Calculated properties

Calculations on NbMoN2 (P4/mmm, tetragonal) with revTPSS yield a density of states within about 0.2 eV of the Fermi energy of 0.608 states/eV per atom and a ⟨v_F⟩ of 5.361 10⁵ m/s.

With DFT (PBEsol), we obtain for SrAg2Si2 (I4/mmm, tetragonal) (at 4 GPa) a density of states within about 0.2 eV of the Fermi energy of 0.283 states/eV per atom.

With revTPSS, we obtain for Cs4Ge3S3 (Fmm2) (at 1 GPa) a density of states within about 0.2 eV of the Fermi energy of 0.265 states/eV per atom.

With SCAN, we obtain for Nb2Cr2CN (P4mm, tetragonal) ((001) in-plane biaxial strain of -2.25%) a density of states within about 0.2 eV of the Fermi energy of 0.332 states/eV per atom.

With rev-vdW-DF2, we obtain for NbWSe2Te2 (P-6m2) a density of states within about 0.2 eV of the Fermi energy of 0.588 states/eV per atom.

With DFT (PBE), we obtain for TaNb2C3 (Immm, orthorhombic) (cell parameters taken from TaNb2N3) a density of states within about 0.2 eV of the Fermi energy of 0.327 states/eV per atom.

Calculations on hafnium monosilicide (HfSi) (Cmmm, orthorhombic) (cell parameters taken from TiSi) with DFT (PBEsol) (remark: doubtful) yield a density of states within about 0.2 eV of the Fermi energy of 0.324 states/eV per atom.

Calculations on a nanosheet of NiOCl with revPBE yield a density of states within about 0.2 eV of the Fermi energy of 0.743 states/eV per atom.